At the PBEsol+U+V (U and V by linear response) level, Cr2O10TiV2 (P2_1/c, No. 14) (element: Cr) shows a maximum local magnetic moment (PBEsol+U+V) of 2.48 μB. At the PBEsol+U+V (U and V by linear response) level, Fe5O6 (P2_1/c, No. 14) (element: Fe) shows a maximum local magnetic moment (PBEsol+U+V) of 3.86 μB.